{"compound": "ZrRb2Si3O9", "space_group": "P63/m, #176", "method": "DFT-r2SCAN", "nearest neighbours (Si–O) [Å]": 1.60, "nearest neighbours (Zr–O) [Å]": 2.09, "nearest neighbours (Rb–O) [Å]": 2.96}
{"compound": "Rb2MnSO4F3", "space_group": "P21/c, #14", "method": "r²SCAN+U", "nearest neighbours (S–O) [Å]": 1.46, "nearest neighbours (Mn–F) [Å]": 1.82, "nearest neighbours (Rb–F) [Å]": 2.83, "nearest neighbours (Rb–O) [Å]": 2.84}
{"compound": "PaSc2Tl2S6", "space_group": "C2/m, #12", "method": "r²SCAN+rVV10", "nearest neighbours (Sc–S) [Å]": 2.60, "nearest neighbours (Pa–S) [Å]": 2.72, "nearest neighbours (Tl–S) [Å]": 3.16}
{"compound": "NiNaCsH6", "space_group": "P312, #149", "method": "DFT-r2SCAN", "nearest neighbours (Ni–H) [Å]": 1.49, "nearest neighbours (Na–H) [Å]": 2.27, "nearest neighbours (Cs–H) [Å]": 2.92}
{"compound": "zirconium mononitride", "space_group": "P63/mmc, #194", "method": "DFT-r2SCAN", "nearest neighbours (Zr–N) [Å]": 2.29}
{"compound": "InCu2Ca5", "space_group": "I4/mcm, #140", "method": "DFT-r2SCAN", "nearest neighbours (Cu–Cu) [Å]": 2.43, "nearest neighbours (Ca–Cu) [Å]": 3.07, "nearest neighbours (Ca–In) [Å]": 3.34}
{"compound": "Ir6SrSiAs3", "space_group": "P-6m2, #187", "method": "DFT-r2SCAN", "nearest neighbours (Ir–Si) [Å]": 2.45, "nearest neighbours (Ir–As) [Å]": 2.46, "nearest neighbours (Sr–As) [Å]": 3.06}
{"compound": "AlAuMgCa", "space_group": "C2/m, #12", "method": "DFT-r2SCAN", "nearest neighbours (Au–Al) [Å]": 2.63, "nearest neighbours (Mg–Au) [Å]": 2.79, "nearest neighbours (Ca–Au) [Å]": 2.97}
{"compound": "BaCa2Pd", "space_group": "Cmcm", "method": "DFT-r2SCAN", "nearest neighbours (Ca–Pd) [Å]": 3.04, "nearest neighbours (Ba–Pd) [Å]": 3.23}
{"compound": "Sn3CoSc3", "space_group": "C2/m, #12", "method": "DFT-r2SCAN", "nearest neighbours (Co–Sn) [Å]": 2.52, "nearest neighbours (Sc–Sn) [Å]": 2.87, "nearest neighbours (Sc–Co) [Å]": 2.88}
{"compound": "Pt2LaSrAs2", "space_group": "P-3m1, #164", "method": "DFT-r2SCAN", "nearest neighbours (Pt–As) [Å]": 2.49, "nearest neighbours (La–Pt) [Å]": 3.24, "nearest neighbours (Sr–As) [Å]": 3.33}
{"compound": "GaRhFeV", "space_group": "F-43m, #216", "method": "DFT-r2SCAN", "nearest neighbours (Fe–Ga) [Å]": 2.56, "nearest neighbours (V–Fe) [Å]": 2.56, "nearest neighbours (V–Rh) [Å]": 2.56}